DFT results

Task: estimate the LDA result for a neutral N vacancy (site 5 of 6) in Ga5InN6 (space group P3m1) (48-atom cell, from the pure elements) (remark: doubtful: it includes the strain energy of another functional's geometry).
Answer: formation energy 3.85 eV

Task: estimate the PBE result for a neutral Bi vacancy (site 1 of 3) in a sheet of Bi3SbTe6 (20-atom cell, from the pure elements) (remark: doubtful: the cell, or its vacuum, may be too small for this result).
Answer: formation energy 1.91 eV

Task: estimate the LDA result for a neutral Te vacancy (3-fold site) in GeBi2Te4 (space group R-3m) (28-atom cell, from the pure elements) (remark: doubtful: it includes the strain energy of another functional's geometry).
Answer: formation energy 1.70 eV

Task: estimate the r2SCAN result for a neutral Si vacancy (site 1 of 2) in HfGe2Si3N8 (space group C2) (28-atom cell, from the pure elements) (remark: doubtful).
Answer: formation energy 6.88 eV

Task: estimate the LDA result for neutral nitrogen at an interstitial site (N_i) in γ-MoC (36-atom cell, Mo-rich growth conditions) (remark: doubtful: it includes the strain energy of another functional's geometry).
Answer: formation energy 2.15 eV

Task: estimate the PET-OMAD-S (machine-learned potential) result for a neutral Li-on-Pd antisite in Heusler LiPd2Ge (space group Fm-3m) (32-atom cell, from the pure elements).
Answer: formation energy 0.26 eV

Task: estimate the MACE-MPA-0 (machine-learned potential) result for the neutral titanium vacancy (VTi) in tetragonal TiSiO4 (space group I-4) (24-atom supercell, referenced to the pure elements).
Answer: formation energy 16.98 eV

Task: estimate the r²SCAN+D3(BJ)-ATM result for the neutral titanium vacancy (VTi) in orthorhombic KLaTi2O6 (space group Amm2) (40-atom supercell, referenced to the pure elements) (remark: doubtful: it includes the strain energy of another functional's geometry).
Answer: formation energy 15.83 eV

Q: What does r2SCAN give for the neutral carbon vacancy (VC) (3-fold site) in rhombohedral WSiC2 (space group R3m) (28-atom supercell, referenced to the pure elements)?
A: The formation energy is 1.21 eV.

Q: What does PBEsol give for the neutral tellurium vacancy (VTe) in orthorhombic Mg3ZnS2Te2 (space group Cmm2) (32-atom supercell, referenced to the pure elements)?
A: The formation energy is 2.95 eV.

Q: What does PBEsol give for the neutral silicon vacancy (VSi) in cubic SiSn (space group F-43m) (32-atom cell, Si-rich growth conditions)?
A: The formation energy is 1.84 eV.

Task: estimate the optB88-vdW result for a neutral C interstitial in rock-salt ScN (space group Fm-3m) (54-atom cell, Sc-rich) (remark: doubtful: it includes the strain energy of another functional's geometry).
Answer: formation energy 4.89 eV